Crystal & System & Method & Remark & A_iso(¹³⁹La) [MHz] & ¹³⁹La dipolar hyperfine term A_dip (A∥ = A_iso + 2A_dip) [MHz] \\
\hline
A-type La2O3 & nearest-neighbor Al_La–Y_La pair, charge +1, spin 1/2, about C1 symmetry, nucleus: La with 7 O at 2.34 to 2.84 Å, 4.62 Å from the atom with the most spin & HSE06 hybrid DFT & a lower, rearranged state exists; the isotropic part lacks core polarization & 20.4 & 4.91 \\